Calculated properties

Within DFT (r2SCAN), the N–Al complex (N_O–Al_Ge) in α-quartz GeO₂ (P3₁21, no. 152) (remark: Al_Ge–N_O(+2) has rearranged away from the named sites; the host may rearrange around Al_Ge–N_O(+2); the host may rearrange around N_O(+2)) is found to have a binding energy for (Al_Ge–N_O)²⁺ formed from Al_Ge⁰ + N_O²⁺ (positive = bound) of 1.79 eV. The (001) surface of Ba3CaSb2O9 (C2/c) (ending in half a plane of Ca over O, from the bulk band edges) was studied in DFT (r2SCAN), where its electron affinity equals 0.04 eV. A (21̄0) slab of Ba₃P₄O₁₃ (P1̄, no. 2) (top layer O, then O (out of 3 O), 2 O (out of 3 O) and 3 O, from the bulk band edges) was studied in DFT (r2SCAN), where its valence band maximum below the vacuum level equals 8.00 eV. A (001) slab of HgMgSi₂As₄ (I4̄, no. 82) (top layer a half-occupied layer of As, then HgSi, from the bulk band edges) was studied in DFT (r2SCAN), where its valence band maximum below the vacuum level equals 5.38 eV. Within DFT (r2SCAN), dilute-limit Mn incorporation in Cd₃Er (Cmcm, no. 63) (remark: it replaces Cd; 4f moments left out) is found to have a solution energy E_sol at solute saturation of 0.49 eV, a volume difference relative to the pure host of -3.6 Å³ per solute atom and a solute magnetic moment of 4.3 μB. Within r2SCAN with HSE06 band edges, the Zr vacancy (V_Zr) in Zr₃HfO₈ (P1, no. 1) (1a position (0.0, 0.5, 0.56), optimal growth conditions for forming this defect) is found to have a defect formation energy at mid-gap of 2.34 eV. Within DFT (r2SCAN), Br diffusing interstitially in zinc-blende CdTe (charge state -1) (remark: this method missed its lab check) is found to have a three-dimensional diffusion barrier of 0.73 eV. Within hybrid DFT (HSE06), a (101̄2) slab of ZnAgLaAs₂ (P3m1, no. 156) (top layer As, then Ag, from the bulk band edges) is found to have an electron affinity of 3.29 eV.